Calculated properties

1. interstitial sulfur in the asymmetric Σ75 52.2° grain boundary (3 -4 0)/(2 -11 10) of body-centred cubic molybdenum, site ranked 1 of 93 from the most stable by a learned potential, 0.67 solute atoms per nm²: PBEsol (remark: not checked against measurements) segregation energy relative to the most stable bulk Mo site (negative = bound) -2.77 eV